Calculated properties

Within LDA (VWN), Cl2 Ge1 La2 in R-3m is found to have an average electron effective mass of 0.34 m0. thallium lead iodide in Cmcm (+3.6% biaxial strain in the (001) plane, other dimensions held) was studied in DFT (r2SCAN), where its average electron effective mass equals 0.41 m0. Au1 O2 Sc1 in R-3m was studied in DFT (r2SCAN), where its average electron effective mass equals 0.63 m0. ordered RhAsTe0.75Se0.25 in R3 was studied in DFT (r2SCAN), where its average electron effective mass equals 0.41 m0.